crystal	symmetry	case	method	remark	result
Hg2Sn2AsSb3	C2	-	r2SCAN meta-GGA	-	DOS within ~0.2 eV of EF 0.038 states/eV per atom
YZrPt6	P4/mmm	-	HISS	-	DOS within ~0.2 eV of EF 0.316 states/eV per atom
WSnTe4	Cm	-	r²SCAN+rVV10	-	DOS within ~0.2 eV of EF 0.530 states/eV per atom
Si5GeC4	Imm2	-2% uniaxial strain along [100]	LAK	-	DOS within ~0.2 eV of EF 0.082 states/eV per atom
TiCr4Mo2	R-3m	-	LAK	-	DOS within ~0.2 eV of EF 0.493 states/eV per atom
CV2	P-3m1	under biaxial strain of +2% in the (11-20) plane, other dimensions fixed	DFT (PBEsol)	-	DOS within ~0.2 eV of EF 0.539 states/eV per atom; average electron speed at the Fermi level 2.022 10⁵ m/s; strain energy 14.44 meV per atom; mean in-plane stress (negative in compression) 10.42 GPa
FeSi-type PtAl	-	+1.5% strain applied along the [110] axis	HSE06 hybrid DFT	-	DOS within ~0.2 eV of EF 0.156 states/eV per atom; strain energy 2.160 meV per atom; uniaxial stress σ (positive in tension) 3.247 GPa
Ti3MoPb2	Cmmm	-	r2SCAN meta-GGA	-	DOS within ~0.2 eV of EF 0.803 states/eV per atom; shear modulus (VRH average) 49.64 GPa; Hill-averaged Young's modulus 131.5 GPa; Poisson's ratio (Hill) 0.324; polycrystalline longitudinal sound velocity 4.424 km s⁻¹; shear sound speed (polycrystalline) 2.256 km s⁻¹
Hf3Ti3CoSeS	P-6	+1.6% biaxial strain in the (0001) plane, other dimensions held	DFT (PBEsol)	-	DOS within ~0.2 eV of EF 0.620 states/eV per atom; strain energy 8.637 meV per atom; mean in-plane stress (negative in compression) 5.042 GPa
BaSrCrSnO6	F-43m	-1.5% biaxial strain in the (001) plane	DFT (PBEsol)	-	DOS within ~0.2 eV of EF 0.475 states/eV per atom; near-EF spin polarization 100 %; largest atomic spin magnetic moment 1.886 μB; strain energy 6.481 meV per atom; mean in-plane stress (negative in compression) -5.444 GPa
MnFe3PtNi	Pm	-	DFT (PBEsol)	-	DOS within ~0.2 eV of EF 1.267 states/eV per atom; near-EF spin polarization 16.35 %; largest atomic spin magnetic moment 2.498 μB
L12 VPd3	-	-0.5% (001) biaxial strain	r2SCAN meta-GGA	doubtful: the run may have ended in a false, metastable or unconverged electronic or spin state	DOS within ~0.2 eV of EF 1.111 states/eV per atom; average electron speed at the Fermi level 2.314 10⁵ m/s; near-EF spin polarization 78.92 %; strain energy -0.415 meV per atom; mean in-plane stress (negative in compression) -1.325 GPa
NbZrVS6	P3m1	-	rev-vdW-DF2	-	DOS within ~0.2 eV of EF 0.449 states/eV per atom; near-EF spin polarization 33.13 %; largest atomic spin magnetic moment 1.080 μB
LuFeSi	P4/nmm	-	optB88-vdW	-	DOS within ~0.2 eV of EF 0.755 states/eV per atom
VHf2TaSi4	Pmmm	at 12 gigapascals	WC	-	DOS within ~0.2 eV of EF 0.473 states/eV per atom
TiTaCr	Imma	-	r2SCAN meta-GGA	-	DOS within ~0.2 eV of EF 0.883 states/eV per atom; shear modulus (VRH average) 63.05 GPa; Hill-averaged Young's modulus 170.5 GPa; Poisson's ratio (Hill) 0.352; polycrystalline longitudinal sound velocity 5.200 km s⁻¹; shear sound speed (polycrystalline) 2.486 km s⁻¹
Pt2CoAl3	P4/mmm	using the Rh2CoAl3 cell parameters	r2SCAN meta-GGA	-	DOS within ~0.2 eV of EF 0.291 states/eV per atom; near-EF spin polarization -1.64 %; largest atomic spin magnetic moment 1.041 μB
BaVSe3	Pm-3m	-	revTPSS	-	DOS within ~0.2 eV of EF 1.045 states/eV per atom; near-EF spin polarization 78.91 %; largest atomic spin magnetic moment 1.364 μB
Ni4AuIn	C2/m	at 7.5 gigapascals	r2SCAN meta-GGA	-	DOS within ~0.2 eV of EF 1.101 states/eV per atom
dihafnium sulfide	P63/mmc	strained +0.75% in shear between [0001] and [11-20]	WC	-	DOS within ~0.2 eV of EF 0.472 states/eV per atom
PbPt2S3Se3	Cm	-	SOGGA	-	DOS within ~0.2 eV of EF 0.113 states/eV per atom
Sn2ZrS3Te3	P3m1	+1.6% uniaxial strain along [11-20], other dimensions held	rev-vdW-DF2	-	DOS within ~0.2 eV of EF 0.321 states/eV per atom; strain energy 1.308 meV per atom; uniaxial stress σ (positive in tension) 1.123 GPa
WFe2Ni	P4/mmm	-	HSE06 hybrid DFT	doubtful	DOS within ~0.2 eV of EF 0.438 states/eV per atom; near-EF spin polarization 2.40 %; largest atomic spin magnetic moment 2.102 μB
Pt2Al3	P-3m1	-1.2% strain applied along the [0001] axis	r2SCAN meta-GGA	-	DOS within ~0.2 eV of EF 0.168 states/eV per atom; strain energy 2.009 meV per atom; uniaxial stress σ (positive in tension) -3.445 GPa